WC run on BiCuO₄ in Cmmm, No. 65, under biaxial strain of -1% in the (001) plane finished: DOS near EF (about ±0.2 eV) = 0.400 states/eV per atom
TM run on ZrTi3Au4 in P4mm finished: DOS near EF (about ±0.2 eV) = 0.548 states/eV per atom
LDA run on Cu3GeS4 in I-42m finished: DOS near EF (about ±0.2 eV) = 0.497 states/eV per atom
vdW-DF3-opt2 run on InGa₄N₄Sb in R3m, No. 160 (remark: doubtful) finished: DOS near EF (about ±0.2 eV) = 0.148 states/eV per atom